Computed values

Lu$_3$Si$_5$ in contact with Si(100), with interfacial Se / r2SCAN / interface energy 0.55 J/m²
TiNi$_2$Ga in contact with AlN(0001) / r2SCAN / interface energy 2.11 J/m²